Simulation summary

| Compound | System | Method | Remark | Eb(H) referenced to H interstitial 2.1 Å inside a-Al2O3, bound > 0, EF = midgap of a-Al2O3 [eV] |
|---|---|---|---|---|
| an O vacancy with added H near the interface of amorphous Al2O3 on amorphous SiO2 | 2.1 Å into the amorphous Al2O3 from interface 1 | HSE06 | one site in one model; an unsure charge correction; a lower structure may be missing; not checked against measurements | 0.18 |